Computed values

Compound & Symmetry & Case & Theory & Result \\
\hline
tetragonal Cl$_{4}$PdTl$_{2}$ & P4/mmm, #123 & - & DFT (r2SCAN) & ion-clamped dielectric constant (r²SCAN) 3.81 \\
tetragonal chromium antimonate (CrSbO$_{4}$) & I4$_{1}$md, #109 & start: r²SCAN & DFT (r2SCAN) & starting DFT (r2SCAN) gap for G0W0 1.14 eV \\
orthorhombic FeHfSb & Pnma, #62 & - & DFT (r2SCAN) & cell volume per atom 18.1 A^3/atom \\
tetragonal calcium iodide (CaI$_{2}$) & P4$_{2}$/m, #84 & - & DFT (r2SCAN) & cell volume per atom 59.0 A^3/atom \\